First-principles data

| Crystal | Case | Theory | Remark | O Bader charge (ground state) [e] | O Bader charge (core-hole state, incl. hole charge) [e] | CLS_max − CLS_min for O 1s over like atoms (initial state) [eV] |
|---|---|---|---|---|---|---|
| hydroxylated α-Al2O3(0001) surface with 5.1 terminal and 5.1 bridging OH groups per nm² | surface O atom (bonded to H and Al, and to Hf of the adsorbate; level with the adsorbate-free surface's top heavy atom; one of 2 alike) beside intact adsorbed HfCl4, coverage 0.73 × 10¹⁴ cm⁻² | r²SCAN on r²SCAN+rVV10 geometries | a bond of the surface opens | -1.44 | -0.88 | 0.05 |